Task: estimate the r²SCAN+rVV10 result for LuBiS3 (001) in C2/m, #12.
Answer: semilocal ionisation energy 6.84 eV and semilocal electron affinity 4.82 eV

Task: estimate the DFT (r2SCAN) result for TaIrPd4Pb2 in I4/mmm, #139.
Answer: energy of formation -0.31 eV per atom

Q: What does DFT (r2SCAN) give for Ac2FeGaO6 in R32?
A: The volume is 12.5 Å³ per atom.

Task: estimate the DFT (r2SCAN) result for SrThPt4 in F-43m, #216.
Answer: shear modulus 65 GPa and Young's modulus 171 GPa

Task: estimate the r²SCAN+rVV10 result for Er2RhSi3 (021) in C222_1, #20.
Answer: surface energy 1.63 J/m²

Q: What does DFT (r2SCAN) give for Na26Li2Mg24RhBi25 (001) in P4, #75 (remark: on the first side of (001), next to Rh)?
A: The barrier to splitting adsorbed CH4 in r2SCAN is 0.73 eV, the barrier to splitting gaseous CH4 in r2SCAN is 0.61 eV and the transition-state energy for splitting CH4 in r2SCAN is 0.61 eV.

Q: What does DD-r²SCANH with spin-orbit coupling give for Ca6Ga2As2Se5 in R3m, #160?
A: The computed band gap is 1.27 eV.

Task: estimate the DFT (r2SCAN) result for sulvanite-type Cu3TaTe4 (100).
Answer: surface energy 0.40 J/m²